Calculated properties

At the r2SCAN+rVV10 level, Ta$_{3}$Mo$_{5}$ (Imm2) shows a V/N of 16.3 A^3/atom.

According to DFT (PBEsol), WVO$_{4}$ (I4$_{1}$md) has a V/N of 10.3 A^3/atom.

According to DFT (PBEsol), Al3P2As (P3m1) (at 2 GPa) has a V/N of 20.8 A^3/atom.

At the r2SCAN+D4 level, CS$_{2}$ (Pbcn) (at 6 gigapascals) shows a V/N of 18.8 A^3/atom.